First-principles data

## one additional Ca atom in an amorphous borosilicate network with four B atoms per 15 Si atoms, charge +2 e, most stable site in each amorphous cell, cell-averaged
r2SCAN results
remark: the glass is a bond-switching model
Bader charge of Ca: 1.73 e
total magnetisation: 0.0 μB